{"formula": "hexagonal AgMgY", "sg": "P-62m", "xc": "r2SCAN", "bulk modulus B0 [GPa]": 62}
{"formula": "FeGa2Se4", "sg": "P-42m", "xc": "r2SCAN", "bulk modulus B0 [GPa]": 47}
{"formula": "rhombohedral Ge3As2Te6", "sg": "R-3m", "xc": "r2SCAN+D4", "bulk modulus B0 [GPa]": 39}
{"formula": "orthorhombic SnGaPd4", "sg": "Pmn2_1", "xc": "r2SCAN", "bulk modulus B0 [GPa]": 152}
{"formula": "tetragonal GaCuGeS4", "sg": "I-4", "xc": "r2SCAN", "bulk modulus B0 [GPa]": 52}
{"formula": "tetragonal Ga5CoTi", "sg": "P4/mmm", "xc": "r2SCAN", "bulk modulus B0 [GPa]": 122}
{"formula": "trigonal Sc4Fe2O9", "sg": "P-3c1", "xc": "r2SCAN+U", "bulk modulus B0 [GPa]": 196}
{"formula": "trigonal AlInTi4N2", "sg": "P-3m1", "xc": "r2SCAN+rVV10", "bulk modulus B0 [GPa]": 165}
{"formula": "trigonal Sc2YN3", "sg": "P-3m1", "xc": "r2SCAN", "bulk modulus B0 [GPa]": 195}
{"formula": "cubic Ga5ZnO8", "sg": "F-43m", "xc": "r2SCAN", "bulk modulus B0 [GPa]": 189}
{"formula": "ThTc2Al10", "sg": "Cmcm", "xc": "r2SCAN", "bulk modulus B0 [GPa]": 123}
{"formula": "laurionite-type PbOHI", "xc": "r2SCAN", "bulk modulus B0 [GPa]": 25}
{"formula": "tetragonal Al3Ru", "sg": "P4_2/mnm", "xc": "r2SCAN", "bulk modulus B0 [GPa]": 123}
{"formula": "cubic Ir6Th2B", "sg": "Fm-3m", "xc": "r2SCAN", "bulk modulus B0 [GPa]": 236}